First-principles data

compound & case & theory & remark & result \\
\hline
the aqueous equilibrium C7H5O3⁻ ⇌ C7H4O3²⁻ + H⁺ & ligand, in any protonation state: salicylate & LC-ωPBE-D3(BJ)/SMD//B3LYP-D4 with no outer waters and a literature proton hydration energy & the same calculation in ωB97M-V/SMD missed its lab check; the method's mean absolute error on like measurements is 3.8 log units & pK_a at 25 °C 22.8 \\
[Pb(NH3)(H2O)5]²⁺ = [Pb(NH3)(OH)(H2O)2]⁺ + 2 H2O + H⁺ (aqueous) & - & PBE0-D3(BJ)/SMD//B3LYP-D4 with no outer waters and a literature proton hydration energy & the same calculation in ωB97M-V/SMD missed its lab check; the method's mean absolute error on like measurements is 4.1 log units & pK_a at 25 °C 6.0 \\
H⁺ release from aqueous [Ga(C3H2O4)(H2O)4]⁺ to form dissolved [Ga(C3H2O4)(OH)(H2O)3] & ligand, in any protonation state: malonate & r2SCAN-D4/SMD//B3LYP-D4 with 12 explicit outer waters & the same calculation in ωB97M-V/SMD missed its lab check; the method's mean absolute error on like measurements is 2.6 log units & pK_a at 25 °C 3.6 \\
acid ionization [Zr(OH)4(H2O)2](aq) ⇌ H⁺(aq) + [Zr(OH)5(H2O)]⁻(aq) & - & PBE0-D3(BJ)/SMD//B3LYP-D4 with no outer waters and a literature proton hydration energy & the same calculation in ωB97M-V/SMD missed its lab check; the method's mean absolute error on like measurements is 4.1 log units & pK_a at 25 °C 12.0 \\
ionization equilibrium [Ta(O2)(OH)4(H2O)]⁻ ⇌ H⁺ + [Ta(O2)(OH)5]²⁻ in water & ligand, in any protonation state: peroxide & ωB97M-V/SMD//B3LYP-D4 with 12 explicit outer waters plus a DLPNO-CCSD(T) correction found without them & the same calculation in ωB97M-V/SMD missed its lab check; the method's mean absolute error on like measurements is 1.9 log units & pK_a at 25 °C 6.6 \\
the aqueous equilibrium [Mo(H2O)6]³⁺ ⇌ [Mo(OH)(H2O)5]²⁺ + H⁺ & - & PBE0-D3(BJ)/SMD//B3LYP-D4 with 12 explicit outer waters & the same calculation in ωB97M-V/SMD missed its lab check; the method's mean absolute error on like measurements is 2.2 log units & pK_a at 25 °C -1.2 \\
acid ionization [Sb(C2H3O2)(OH)2(H2O)](aq) ⇌ H⁺(aq) + [Sb(C2H3O2)(OH)3]⁻(aq) & ligand, in any protonation state: acetate & ωB97M-V/SMD//B3LYP-D4 with no outer waters and a literature proton hydration energy & this method missed its lab check; the method's mean absolute error on like measurements is 4.1 log units & pK_a at 25 °C 5.9; ΔG° of reaction at 25 °C 33.6 kJ mol⁻¹ \\
proton dissociation step [Cr(C6H5N3)(H2O)5]^3+ <=> [Cr(C6H5N3)(OH)(H2O)4]^2+ + H^+ in water & ligand, in any protonation state: benzotriazole & ωB97M-V/SMD//B3LYP-D4 with 12 explicit outer waters & this method missed its lab check; the method's mean absolute error on like measurements is 1.6 log units & pK_a at 25 °C 3.0; ΔG° of reaction at 25 °C 17.1 kJ mol⁻¹ \\